Q: What does r²SCAN give for La₂Au₆In (Fm3̄m, No. 225)?
A: The ρ is 12.43 g/cc, the mean NN distance is 2.844 Å, the a-axis length is 9.441 Å and the mean distance between the lanthanum site and the 12 closest atoms is 3.355 Å.

Task: estimate the r²SCAN result for Zr₅Sn₂C₃ (R3̄m, No. 166).
Answer: ρ 7.092 g/cc, mean NN distance 2.464 Å, a-axis length 3.374 Å, unit cell dimension c 51.99 Å and mean distance between the tin site and the 12 closest atoms 3.242 Å

Task: estimate the r²SCAN result for La₉Mn₂Sn₃ (P3̄m1, No. 164).
Answer: ρ 6.721 g/cc, mean NN distance 2.824 Å, a-axis length 7.360 Å, unit cell dimension c 9.039 Å and mean distance between the manganese site and the 6 closest atoms 2.595 Å

Q: What does rev-vdW-DF2 give for NbSe₂ (R3m, No. 160)?
A: The ρ is 6.452 g/cc, the mean NN distance is 2.607 Å, the a-axis length is 3.456 Å, the unit cell dimension c is 37.44 Å and the mean distance between the niobium site and the 6 closest atoms is 2.607 Å.
In experiments on NbSe2 (P63/mmc), the density is 6.3 g/cm³.

Q: What does r²SCAN give for Ti5CN4 (R-3m)?
A: The ρ is 5.288 g/cc, the mean NN distance is 2.121 Å, the a-axis length is 3.010 Å, the unit cell dimension c is 36.91 Å and the mean distance between the titanium site and the 6 closest atoms is 2.129 Å.

Task: estimate the r²SCAN result for Zn₂SnO₄ (C2/m, No. 12).
Answer: ρ 5.964 g/cc, mean NN distance 1.939 Å, a-axis length 10.92 Å, length of lattice vector b 3.234 Å, unit cell dimension c 5.221 Å and β (conventional cell) 108.9 °
In experiments on Zn2SnO4 (spinel, Fd-3m), the density is 6.393 g/cm³ (X-ray density).

Task: estimate the r²SCAN result for YPt₂Sb (P6₃/mmc, No. 194).
Answer: ρ 12.29 g/cc, mean NN distance 2.808 Å, a-axis length 4.533 Å, unit cell dimension c 9.126 Å and mean distance between the platinum site and the 11 closest atoms 2.957 Å

Q: What does r²SCAN give for ZrNb2AlC2 (P63/mmc)?
A: The ρ is 6.439 g/cc, the mean NN distance is 2.320 Å, the a-axis length is 3.183 Å, the unit cell dimension c is 19.28 Å and the mean distance between the zirconium site and the 6 closest atoms is 2.339 Å.

Q: What does r2SCAN+rVV10 give for GePbMg₂O₄ (Pmm2, No. 25)?
A: The ρ is 5.009 g/cc, the mean NN distance is 2.019 Å, the a-axis length is 5.431 Å, the length of lattice vector b is 5.455 Å, the unit cell dimension c is 4.391 Å and the mean distance between the germanium site and the 4 closest atoms is 2.058 Å.

Task: estimate the HSE06 result for CsNaMnCl₄Br₂ (I4̄m2, No. 119).
Answer: ρ 3.176 g/cc, mean NN distance 2.618 Å, a-axis length 7.251 Å, unit cell dimension c 10.19 Å and mean distance between the sodium site and the 12 closest atoms 3.626 Å

Task: estimate the r2SCAN+rVV10 result for In₃GaN₃Sb (P3m1, No. 156).
Answer: ρ 6.529 g/cc, mean NN distance 2.162 Å, a-axis length 3.362 Å, unit cell dimension c 15.01 Å and mean distance between the gallium site and the 4 closest atoms 2.000 Å

Q: What does r²SCAN give for Mn₃Fe₃PtCo (P4mm, No. 99)?
A: The ρ is 9.056 g/cc, the mean NN distance is 2.621 Å, the a-axis length is 3.707 Å, the unit cell dimension c is 7.825 Å and the mean distance between the cobalt site and the 12 closest atoms is 2.661 Å.

Q: What does r²SCAN give for Cu₆MoO₈ (Pm3̄, No. 200) (-3.6% uniaxial strain along [110])?
A: The ρ is 6.238 g/cc, the mean NN distance is 1.946 Å, the shortest center-to-vertex distance in the Mo coordination polyhedron is 2.118 Å, the maximum distance from Mo to its first-shell neighbors is 2.169 Å and the average Poisson strain is 1.647 %.

Q: What does r²SCAN give for CdZrCu4 (F-43m)?
A: The ρ is 8.832 g/cc, the mean NN distance is 2.619 Å, the a-axis length is 7.009 Å and the mean distance between the cadmium site and the 16 closest atoms is 2.938 Å.

Q: What does r²SCAN give for V₃Co (Pm3̄n, No. 223) (-3% uniaxial strain along [001])?
A: The ρ is 7.271 g/cc, the mean NN distance is 2.350 Å, the shortest center-to-vertex distance in the V coordination polyhedron is 2.238 Å, the maximum distance from V to its first-shell neighbors is 2.830 Å and the average Poisson strain is 0.705 %.

Q: What does r²SCAN give for Cu₃AsS₄ (P4̄3m, No. 215) (-2.4% biaxial strain in the (001) plane)?
A: The ρ is 4.583 g/cc, the mean NN distance is 2.258 Å, the shortest center-to-vertex distance in the As coordination polyhedron is 2.284 Å, the maximum distance from As to its first-shell neighbors is 2.284 Å and the strain component in the direction normal to (001) is 3.025 %.
Experimentally, unstrained Cu3AsS4 (enargite, Pmn21) has a density of 4.4 g/cm³ (X-ray cell).